DFT results

At the DFT (r2SCAN) level, a Zn atom (bonded to 4 O; 3.28 Å from the defect) at interstitial H (charge +1; as a hydroxyl; nearest metals Ga at 2.4 Å, Ga at 2.5 Å, In at 2.5 Å, In at 2.6 Å and Zn at 3.3 Å) in InGaZnO4 in the amorphous phase (remark: not checked against measurements; a learned potential made the glass; without the cell's charged background, about 0.2 eV higher per unit of positive charge; with the core hole its sign may differ) shows an initial-state Zn 1s core-level binding energy shift relative to the Zn average in the defect-free film of 0.19 eV and an initial-state Zn 1s core-level binding energy shift relative to the same atom in the defect-free structure of 0.11 eV.